First-principles data

formula; symmetry; system; functional; remark; result
monoclinic SrCuMnTe3; P21/m; (010) surface plane, 8.3 Å thick; r2SCAN+rVV10; -; "density of states within about 0.2 eV of the Fermi energy 0.317 states/eV per atom; degree of spin polarisation around E_F 96.00 %; largest single-site spin moment (m_max) 4.241 Bohr magnetons"
hexagonal Hf2Mn3Ge; P63/mmc; (10-10) surface plane, 4.3 Å thick; PBEsol; -; "density of states within about 0.2 eV of the Fermi energy 1.103 states/eV per atom; degree of spin polarisation around E_F -23.60 %; largest single-site spin moment (m_max) 3.262 Bohr magnetons"
monoclinic ordered CaIrGa0.5Al0.5; C2/c; (001) surface plane, 4.2 Å thick; r²SCAN; doubtful; density of states within about 0.2 eV of the Fermi energy 0.394 states/eV per atom
TaNiP; Pnma; (010) surface, 7.1 Å film; r²SCAN; -; density of states within about 0.2 eV of the Fermi energy 0.547 states/eV per atom
orthorhombic ordered Ta0.5Nb0.5Mo; Cmm2; (010) surface plane, 6.9 Å thick; HSE12; -; density of states within about 0.2 eV of the Fermi energy 0.762 states/eV per atom
tetragonal Ba2O; P4/nmm; (100) surface plane, 7.6 Å thick; HSE06; -; density of states within about 0.2 eV of the Fermi energy 0.786 states/eV per atom
MoRuGe; -; (11-20) thin film, approximately 8 Å thick, indexed in the ordered unit cell, with Pd on the outermost Ru sites; r²SCAN; -; density of states within about 0.2 eV of the Fermi energy 0.756 states/eV per atom
orthorhombic MoCoNi2Si5; Imm2; (010) surface plane, 7.6 Å thick; PBEsol; -; density of states within about 0.2 eV of the Fermi energy 0.498 states/eV per atom
NbNiGe; Pnma; (010) surface, 5.6 Å film; r²SCAN; -; density of states within about 0.2 eV of the Fermi energy 0.728 states/eV per atom
monoclinic Pd2AsTe; P21/c; (100) surface plane, 8.1 Å thick; vdW-DF-cx; -; density of states within about 0.2 eV of the Fermi energy 0.434 states/eV per atom
cubic TiTaMnIr; F-43m; -; rMS-RPBEl; -; "density of states within about 0.2 eV of the Fermi energy 0.845 states/eV per atom; mean carrier speed at the Fermi energy 3.115 10⁵ m/s"
monoclinic Nb4Pt; C2/m; (100) surface plane, 13.2 Å thick; SOGGA; -; density of states within about 0.2 eV of the Fermi energy 1.069 states/eV per atom
CoGa2; I4/mmm; (100) surface, 7.9 Å film; WC; -; density of states within about 0.2 eV of the Fermi energy 0.684 states/eV per atom
monoclinic La3NTeSe; P21/m; (110) surface plane, 7.6 Å thick; HSE06; -; density of states within about 0.2 eV of the Fermi energy 0.286 states/eV per atom
MgTiZn2; Fm-3m; (110) surface, 6.7 Å film; r²SCAN; -; density of states within about 0.2 eV of the Fermi energy 0.630 states/eV per atom
Ag; Fm-3m; -; SCC-DFTB (tight binding); -; "density of states within about 0.2 eV of the Fermi energy 0.337 states/eV per atom; mean carrier speed at the Fermi energy 11.68 10⁵ m/s"
VHf3NbC5; -; (010) film, about 9 Å thick (on the ordered crystal's own axes); HSE06; -; density of states within about 0.2 eV of the Fermi energy 0.144 states/eV per atom
hexagonal Mg2Ga; P63/mmc; -; r²SCAN; -; density of states within about 0.2 eV of the Fermi energy 0.352 states/eV per atom
cubic WCr3; Fm-3m; (110) surface plane, 6.2 Å thick; PBEsol; doubtful; "density of states within about 0.2 eV of the Fermi energy 1.041 states/eV per atom; degree of spin polarisation around E_F -1.95 %; largest single-site spin moment (m_max) 1.222 Bohr magnetons"
LaIrZn; -; (11-20) film, about 11 Å thick, with Co for the outermost Ir; optB88-vdW; -; density of states within about 0.2 eV of the Fermi energy 0.677 states/eV per atom
rhombohedral Ag3Ga2; R-3; (10-11) surface plane, 12.0 Å thick; HSE06; doubtful; density of states within about 0.2 eV of the Fermi energy 0.247 states/eV per atom
Mg3Ga2Al; Ibam; (010) surface, 14.2 Å film; PBEsol; doubtful; density of states within about 0.2 eV of the Fermi energy 0.320 states/eV per atom
RhPd; -; (11-20) film, about 10 Å thick, with Li for the outermost Pd; HSE06; -; density of states within about 0.2 eV of the Fermi energy 0.835 states/eV per atom
cubic NaCrF6; Fm-3m; (001) surface plane, 12.2 Å thick; r2SCAN+rVV10; doubtful: the run may have ended in a false, metastable or unconverged electronic or spin state; density of states within about 0.2 eV of the Fermi energy 0.329 states/eV per atom
NaMoF6; Fm-3m; -; SCAN+rVV10; -; "density of states within about 0.2 eV of the Fermi energy 0.972 states/eV per atom; degree of spin polarisation around E_F 100 %; largest single-site spin moment (m_max) 0.887 Bohr magnetons"
orthorhombic MnCo2; Cmcm; (001) surface plane, 5.8 Å thick; vdW-DF2; doubtful; "density of states within about 0.2 eV of the Fermi energy 1.618 states/eV per atom; degree of spin polarisation around E_F -11.15 %; largest single-site spin moment (m_max) 1.602 Bohr magnetons"
TaCo2Ni; -; (100) film, about 9 Å thick, with Cu for the outermost Co; HSE06; -; "density of states within about 0.2 eV of the Fermi energy 0.365 states/eV per atom; degree of spin polarisation around E_F -1.41 %; largest single-site spin moment (m_max) 1.711 Bohr magnetons"
tetragonal ThIrSi3; I4mm; (100) surface plane, 8.5 Å thick; HSE06; -; density of states within about 0.2 eV of the Fermi energy 0.239 states/eV per atom
orthorhombic Ta5Co; Cmmm; -; HSE12; -; density of states within about 0.2 eV of the Fermi energy 0.658 states/eV per atom
monoclinic Ca2W2N5; C2/m; (001) surface plane, 11.4 Å thick; PBEsol; -; density of states within about 0.2 eV of the Fermi energy 0.266 states/eV per atom
YCoAl2; Cmcm; (001) surface, 7.0 Å film; WC; -; density of states within about 0.2 eV of the Fermi energy 0.551 states/eV per atom
orthorhombic Au2GaSn2; Cmc21; (110) surface plane, 8.1 Å thick; r2SCAN+rVV10; -; density of states within about 0.2 eV of the Fermi energy 0.365 states/eV per atom